Calculated properties

With r2SCAN+rVV10, we obtain for Na2Tb2ThCl12 in P1 a calculated density of 4.28 g cm⁻³ and an energy above the convex hull of competing phases of 8 meV/atom. With rev-vdW-DF2, we obtain for tetragonal calcium titanate in I4/mcm a calculated density of 4.02 g cm⁻³ and an energy above the convex hull of competing phases of 20 meV/atom. Experiment gives CaTiO3 (perovskite, Pnma) a density of 4 g/cm³ (approximate). Calculations on Co4HfBaP4 in P4/mmm with DFT-r2SCAN yield a calculated density of 7.43 g cm⁻³, an energy above the convex hull of competing phases of 40 meV/atom, a cohesive energy per atom of 4.92 eV per atom and a density of states at the Fermi level of 0.36 per eV per atom. Calculations on AgLaSi in P-6m2 with DFT-r2SCAN yield a calculated density of 6.39 g cm⁻³, an energy above the convex hull of competing phases of 42 meV/atom, a cohesive energy per atom of 4.40 eV per atom and a density of states at the Fermi level of 0.50 per eV per atom. Calculations on Pd4P in P-421c with DFT-r2SCAN yield a calculated density of 10.36 g cm⁻³, an energy above the convex hull of competing phases of 6 meV/atom, a cohesive energy per atom of 4.38 eV per atom and a density of states at the Fermi level of 0.53 per eV per atom. As measured, Pd4P (amorphous) has a density of 10.22 g/cm³. Calculations on GaZn2LiO4 in Pmn21 with DFT-r2SCAN yield a calculated density of 5.00 g cm⁻³, an energy above the convex hull of competing phases of 1 meV/atom and a cohesive energy per atom of 4.27 eV per atom. Calculations on TiPrGe in P4/nmm with DFT-r2SCAN yield a calculated density of 6.26 g cm⁻³ and a density of states at the Fermi level of 0.64 per eV per atom. With r2SCAN+U, we obtain for SnFeSr2O6 in P4/mmm a calculated density of 5.94 g cm⁻³, an energy above the convex hull of competing phases of 41 meV/atom and a density of states at the Fermi level of 0.06 per eV per atom. With DFT-PBE, we obtain for Lu2Os in I4/mcm a calculated density of 13.07 g cm⁻³, an energy above the convex hull of competing phases of 14 meV/atom, a cohesive energy per atom of 5.87 eV per atom and a density of states at the Fermi level of 0.59 per eV per atom. With DFT-r2SCAN, we obtain for ThCr2Si2-type Ir2LuSi2 in I4/mmm a calculated density of 12.75 g cm⁻³, an energy above the convex hull of competing phases of -83 meV/atom, a cohesive energy per atom of 6.69 eV per atom and a density of states at the Fermi level of 0.33 per eV per atom. With DFT-PBE, we obtain for ZrHg3 in Pm-3m a calculated density of 13.09 g cm⁻³, a cohesive energy per atom of 1.76 eV per atom and a density of states at the Fermi level of 0.88 per eV per atom. With DFT-PBE, we obtain for TiAuS2 in P-6m2 a calculated density of 6.69 g cm⁻³, an energy above the convex hull of competing phases of 46 meV/atom, a cohesive energy per atom of 4.54 eV per atom and a density of states at the Fermi level of 0.21 per eV per atom. With DFT-r2SCAN, we obtain for NiSrSi in Pnma a calculated density of 4.25 g cm⁻³, a cohesive energy per atom of 4.19 eV per atom and a density of states at the Fermi level of 0.382 per eV per atom. Calculations on Mg4AsCl5 in Cmmm with r2SCAN+rVV10 yield a calculated density of 2.73 g cm⁻³, an energy above the convex hull of competing phases of 80 meV/atom and a cohesive energy per atom of 3.48 eV per atom. With r2SCAN+rVV10, we obtain for LiIr in P63/mmc a calculated density of 12.58 g cm⁻³, a cohesive energy per atom of 4.81 eV per atom and a density of states at the Fermi level of 0.53 per eV per atom. Calculations on CsCl-type IrY with DFT-PBE yield a calculated density of 11.56 g cm⁻³, an energy above the convex hull of competing phases of 2 meV/atom, a cohesive energy per atom of 6.55 eV per atom and a density of states at the Fermi level of 0.46 per eV per atom.